{"formula": "C6H7ClN2O2", "sg": "P-1", "xc": "r2SCAN+rVV10", "elastic constant (C24) [GPa]": 0.5, "elastic constant (C25) [GPa]": 0.8, "elastic constant (C26) [GPa]": -0.8, "elastic constant (C34) [GPa]": -19.9, "elastic constant (C35) [GPa]": 6.7, "elastic constant (C36) [GPa]": -3.1}
{"formula": "Hf5Ge4", "sg": "Pnma", "xc": "DFT (r2SCAN)", "elastic constant (C44) [GPa]": 94.7, "elastic constant (C55) [GPa]": 77.2, "elastic constant (C66) [GPa]": 57.0}
{"formula": "Y2Mg3", "sg": "P4/mmm", "xc": "DFT (r2SCAN)", "elastic constant (C11) [GPa]": 57.2, "elastic constant (C12) [GPa]": 33.7, "elastic constant (C13) [GPa]": 34.8, "elastic constant (C33) [GPa]": 61.8, "elastic constant (C44) [GPa]": 42.4, "elastic constant (C66) [GPa]": 42.5}
{"formula": "Ba2RuCuN", "sg": "P4/mmm", "xc": "r2SCAN+rVV10", "elastic constant (C11) [GPa]": 104, "elastic constant (C12) [GPa]": 22.2, "elastic constant (C13) [GPa]": 22.8, "elastic constant (C33) [GPa]": 298, "elastic constant (C44) [GPa]": 15.2, "elastic constant (C66) [GPa]": 16.3}
{"formula": "Ba3Pt2Sn7", "sg": "Cmmm", "xc": "DFT (r2SCAN)", "elastic constant (C11) [GPa]": 95.9, "elastic constant (C12) [GPa]": 42.4, "elastic constant (C13) [GPa]": 34.1, "elastic constant (C22) [GPa]": 105, "elastic constant (C23) [GPa]": 33.7, "elastic constant (C33) [GPa]": 85.8}
{"formula": "Ba2Ir2Sn", "sg": "C2/c", "xc": "DFT (r2SCAN)", "elastic constant (C11) [GPa]": 112, "elastic constant (C12) [GPa]": 49.2, "elastic constant (C13) [GPa]": 57.7, "elastic constant (C22) [GPa]": 81.9, "elastic constant (C23) [GPa]": 50.0, "elastic constant (C33) [GPa]": 111}
{"formula": "Ti4CrCo3", "sg": "P4/mmm", "xc": "DFT (r2SCAN)", "elastic constant (C11) [GPa]": 281, "elastic constant (C12) [GPa]": 84.9, "elastic constant (C13) [GPa]": 92.1, "elastic constant (C33) [GPa]": 264, "elastic constant (C44) [GPa]": 88.8, "elastic constant (C66) [GPa]": 80.0}
{"formula": "Ga2TeSe2", "sg": "Cc", "xc": "r2SCAN+rVV10", "elastic constant (C44) [GPa]": 19.6, "elastic constant (C55) [GPa]": 19.3, "elastic constant (C66) [GPa]": 17.1, "elastic constant (C15) [GPa]": -1.4, "elastic constant (C25) [GPa]": -0.7, "elastic constant (C35) [GPa]": -1.4}
{"formula": "BaPdGe2", "sg": "R-3m", "xc": "DFT (r2SCAN)", "elastic constant (C11) [GPa]": 117, "elastic constant (C12) [GPa]": 63.8, "elastic constant (C13) [GPa]": 40.8, "elastic constant (C33) [GPa]": 91.4, "elastic constant (C44) [GPa]": 37.2, "elastic constant (C14) [GPa]": 25.0}
{"formula": "BaFe(SeO4)2", "sg": "P-1", "xc": "r2SCAN+U", "elastic constant (C11) [GPa]": 112, "elastic constant (C12) [GPa]": 37.5, "elastic constant (C13) [GPa]": 36.2, "elastic constant (C22) [GPa]": 105, "elastic constant (C23) [GPa]": 36.7, "elastic constant (C33) [GPa]": 60.3}
{"formula": "BaCu4P10", "sg": "R3m", "xc": "DFT (r2SCAN)", "elastic constant (C11) [GPa]": 142, "elastic constant (C12) [GPa]": 43.9, "elastic constant (C13) [GPa]": 50.2, "elastic constant (C33) [GPa]": 180, "elastic constant (C44) [GPa]": 49.1, "elastic constant (C14) [GPa]": 18.9}
{"formula": "Pt7Ag5", "sg": "Pmm2", "xc": "DFT (r2SCAN)", "elastic constant (C11) [GPa]": 317, "elastic constant (C12) [GPa]": 115, "elastic constant (C13) [GPa]": 151, "elastic constant (C22) [GPa]": 265, "elastic constant (C23) [GPa]": 163, "elastic constant (C33) [GPa]": 231}
{"formula": "RbGdZnTe3", "sg": "Cmcm", "xc": "r2SCAN+rVV10", "elastic constant (C44) [GPa]": 3.3, "elastic constant (C55) [GPa]": 18.9, "elastic constant (C66) [GPa]": 16.8}
{"formula": "C12H6O2Br4", "sg": "C2", "xc": "r2SCAN+rVV10", "elastic constant (C46) [GPa]": -0.6}
{"formula": "Pd2Ag3Au2", "sg": "C2/m", "xc": "DFT (r2SCAN)", "elastic constant (C46) [GPa]": 1.5}
{"formula": "KNaS2O7", "sg": "P-1", "xc": "DFT (r2SCAN)", "elastic constant (C45) [GPa]": -0.1, "elastic constant (C46) [GPa]": 1.5, "elastic constant (C56) [GPa]": -2.2}
{"formula": "BaSr2SnSe4", "sg": "Imma", "xc": "r2SCAN+rVV10", "elastic constant (C44) [GPa]": 16.9, "elastic constant (C55) [GPa]": 17.0, "elastic constant (C66) [GPa]": 48.2}
{"formula": "SrCaZn2Bi4", "sg": "I4mm", "xc": "r2SCAN+rVV10", "elastic constant (C11) [GPa]": 87.7, "elastic constant (C12) [GPa]": 37.3, "elastic constant (C13) [GPa]": 23.9, "elastic constant (C33) [GPa]": 44.9, "elastic constant (C44) [GPa]": 15.0, "elastic constant (C66) [GPa]": 34.9}
{"formula": "ScFeGa5", "sg": "P4/mmm", "xc": "DFT (r2SCAN)", "elastic constant (C11) [GPa]": 179, "elastic constant (C12) [GPa]": 23.1, "elastic constant (C13) [GPa]": 65.8, "elastic constant (C33) [GPa]": 162, "elastic constant (C44) [GPa]": 61.6, "elastic constant (C66) [GPa]": 40.5}
{"formula": "Ta2PdSe2S4", "sg": "C2/m", "xc": "r2SCAN+rVV10", "elastic constant (C46) [GPa]": -2.8}
{"formula": "BaRu(BO3)2", "sg": "R-3c", "xc": "DFT (r2SCAN)", "elastic constant (C11) [GPa]": 225, "elastic constant (C12) [GPa]": 116, "elastic constant (C13) [GPa]": 81.0, "elastic constant (C33) [GPa]": 97.7, "elastic constant (C44) [GPa]": 17.2, "elastic constant (C14) [GPa]": -7.7}
{"formula": "ZnInMoO4", "sg": "Imma", "xc": "r2SCAN+U", "elastic constant (C11) [GPa]": 268, "elastic constant (C12) [GPa]": 114, "elastic constant (C13) [GPa]": 137, "elastic constant (C22) [GPa]": 202, "elastic constant (C23) [GPa]": 124, "elastic constant (C33) [GPa]": 252}
{"formula": "Zr8Pd3Au", "sg": "P4/mmm", "xc": "DFT (r2SCAN)", "elastic constant (C11) [GPa]": 208, "elastic constant (C12) [GPa]": 80.9, "elastic constant (C13) [GPa]": 110, "elastic constant (C33) [GPa]": 151, "elastic constant (C44) [GPa]": 65.5, "elastic constant (C66) [GPa]": 43.3}
{"formula": "LaMgGa6", "sg": "Pmm2", "xc": "DFT (r2SCAN)", "remark": "elastically unstable", "elastic constant (C44) [GPa]": -11.3, "elastic constant (C55) [GPa]": 21.0, "elastic constant (C66) [GPa]": 14.9}